According to RPBE, V_O defect in the interface region of a-Al2O3 on a-InGaZnO4 (1.6 Å into the amorphous InGaZnO4 from interface 2, total charge 0, reaction: the O vacancy + H2 → 2 H on its cations) (remark: one path at one site in one model; not checked against measurements) has a formation energy of the initial state from the neutral site and gas-phase H2 of 1.05 eV, an E_TS relative to neutral site + H2(g) of 2.30 eV and an E_FS − E(site⁰) − E(H2, gas) of 1.38 eV.
At the HSE06 level, near-interface oxygen vacancy in a-SiO2/a-InGaZnO4, structural model 2 (1.2 Å into the amorphous InGaZnO4 from interface 1, total charge 0, reaction: the O vacancy + H2 → 2 H on its cations) (remark: one path at one site in one model; an end point may not be fully relaxed; not checked against measurements) shows a formation energy of the initial state from the neutral site and gas-phase H2 of 0.23 eV and an E_TS relative to neutral site + H2(g) of 1.33 eV.
At the RPBE level, V_O defect in the interface region of a-Al2O3 on a-InGa3Zn2O8 (1.7 Å into the amorphous InGa3Zn2O8 from interface 2, total charge 0, reaction: the O vacancy + H2 → 2 H on its cations) (remark: one path at one site in one model; not checked against measurements) shows a formation energy of the initial state from the neutral site and gas-phase H2 of 0.92 eV and an E_FS − E(site⁰) − E(H2, gas) of 0.99 eV.
According to r2SCAN, a regular Si-O bond near the interface of SiO2 on Si(001) (0.7 Å into the amorphous SiO2 from interface 1, total charge 0, reaction: among the atoms of Si-O + H2, a step that breaks H-H and forms Si-H and O-H) (remark: one path at one site in one model; not checked against measurements) has a formation energy of the initial state from the neutral site and gas-phase H2 of 0.27 eV and an E_FS − E(site⁰) − E(H2, gas) of 1.98 eV.
According to HISS, a regular Si-O bond near the interface of nitrided SiO2 on 4H-SiC(11-20) (0.7 Å into the amorphous SiO2 from interface 1, total charge 0, reaction: Si-O + H2 → Si-H + H-O) (remark: one path at one site in one model; not checked against measurements) has a formation energy of the initial state from the neutral site and gas-phase H2 of 0.26 eV, an E_TS relative to neutral site + H2(g) of 2.87 eV and an E_FS − E(site⁰) − E(H2, gas) of 2.14 eV.